Calculated properties

Ca2Mg2SiGe (space group Cm) by M06-SX (remark: doubtful: it includes the strain energy of another functional's geometry) → total energy with respect to the Pmc21-ordered phase 0.022 meV atom⁻¹
In2AsSb (space group Pmn21) by DFT-PBEsol → total energy with respect to the Pmc21-ordered phase 3.680 meV atom⁻¹
ordered Mg0.5Cd0.5S (space group P3m1) by DFT-HSE06 → total energy with respect to the Pmc21-ordered phase 5.080 meV atom⁻¹